Calculated properties

revPBE predicts that Pb<sub>2</sub>SbVO<sub>6</sub> (Pmm2) has a net spin moment of 0.12 μ_B/atom. GGA-PBEsol gives HfZr<sub>2</sub>VN<sub>4</sub> (P4mm) a net spin moment of 0.19 μ_B/atom.